First-principles data

potassium lutetium hafnium oxide (K₂Lu₂HfO₆) (C2/m), gap: HSE06, wavelength: 589, thickness: 500
functional: r²SCAN+rVV10 with independent particles and HSE06's gap, at 589 nm
refractive index n at 589 nm (below the direct band gap): 1.83
optical birefringence at λ = 589 nm (provided ħω is below the direct bandgap): 0.104

zirconium selenide (Zr₂Se₃) (Immm)
functional: r²SCAN+D4
total magnetic moment per atom: 0.0 Bohr magnetons per atom

Tl4V2O7 (P-3m1)
functional: r²SCAN
largest principal effective mass of holes: 1.33 m_e
energy separation to the next band at the valence band maximum: 0.85 eV
closest approach in energy of the next band to the lowest conduction band in the vicinity of the CBM: 0.00 eV
minimum energy spacing between the highest and second-highest valence bands near the band edge: 0.76 eV

thallium calcium sulfide (Tl₂CaS₂) (P3̄m1)
functional: r²SCAN
enthalpy of formation: -1.2 eV/atom

BaSn(PO₄)₂ (C2/m)
functional: r²SCAN+rVV10
remark: without LO-TO splitting
top zone-centre optical mode: 1187 cm⁻¹

YBe₂Al₂ intermetallic (I4/mmm)
functional: GGA-PBEsol
minimum eigenvalue of the electron-phonon resistivity tensor ρe-ph at 300 K: 8.08 μΩ·cm
maximum-to-minimum directional resistivity ratio: 2.04
phonon-limited electrical resistivity at 77 K from the Ziman formula: 0.76 μΩ·cm
phonon-limited temperature coefficient of resistivity α (300 K): 0.44 % per K
electron mean free time in the Drude model at 300 K: 21.1 fs
plasma frequency (PBEsol): 4.89 eV

calcium platinum germanide (CaPt₂Ge₂) (I4/mmm)
functional: r²SCAN
mean atomic volume: 19 Å3/atom

tin fluoride (SnF₃) (Fm3̄m)
functional: r²SCAN+rVV10
calculated Kane energy EP of the lowest direct interband transition: 3.81 eV

Li₂CdGeTe₄ (I4̄2m)
functional: phonons at Γ and the response to a field (r²SCAN+rVV10)
DC dielectric constant specified in the AMSET settings: 9.6
ħω_po: 19 meV

CaAl2H2 (P-3m1)
functional: r²SCAN
enthalpy of formation: -0.3 eV/atom

CuScSeS (C2/m)
functional: r²SCAN
static k value: 17

lead titanium oxide (PbTiO₃) (P4mm)
functional: LDA, for one domain at 0 K
absolute value of the piezoelectric charge constant d33 along the c axis: 84.9 pC/N

Ba2Cd (I4/mmm)
functional: r²SCAN
bulk resistivity at room temperature: 40 μΩ·cm

KSm2Hg2Tl (P4/mmm)
functional: r²SCAN
shear modulus: 15.7 GPa
Young's modulus E: 41 GPa

sodium rhodium sulfide (NaRhS₂) (R3m)
functional: r²SCAN
total magnetic moment per atom: 0.0 Bohr magnetons per atom

NbMoOsPt (Pmm2)
functional: DFT-LDA
mean atomic volume: 15 Å3/atom

niobium iron phosphide (NbFeP) (Pnma)
functional: a learned potential, harmonic, on a structure that the potential relaxed and DFT didn't
minimum optical mode frequency at Γ from a machine-learning force field (MLFF, imaginary modes negative): 148 cm⁻¹
ω_max(Γ) (MLIP, no LO-TO splitting): 442 cm⁻¹
lowest cell-doubling zone-boundary phonon frequency (MLIP, imaginary modes shown as negative): 102 cm⁻¹
largest imaginary phonon frequency from a machine-learning potential (given as negative, 0 if none): 0 cm⁻¹
maximum phonon frequency (machine-learning potential): 444 cm⁻¹
average vibrational frequency calculated with a machine-learned force field: 275 cm⁻¹

Sn₃OS₂ (Cmcm)
functional: r²SCAN+rVV10, averaged at 300 K
average effective mass of holes: 0.36 m_e

Mg₃Ti₅C₂O₄ (P3m1)
functional: r²SCAN
mean atomic volume: 11 Å3/atom

ZnGa₂SiP₄ (I4̄2m)
functional: r²SCAN+rVV10
theoretical density: 3.81 g/cm^3
decomposition energy (negative if stable): 1 meV per atom
cohesive energy: 3.80 eV/atom

Li2Mg2In (R-3m)
functional: r²SCAN, from the optical spectrum
plasma frequency ωp of the free electrons: 5.53 eV

Sr₂ZnO₂Cl₂ (I4/mmm)
functional: HSE06, on the structure from r²SCAN+rVV10, of the electrons alone, at long wavelengths
Δn (HSE06): 0.005
index of refraction calculated with HSE06: 1.851

ZnAl intermetallic (P4/nmm)
functional: r²SCAN
mean atomic volume: 15 Å3/atom

potassium molybdenum germanide (K₂MoGe₂) (R3̄)
functional: r²SCAN
enthalpy of formation: 0.2 eV/atom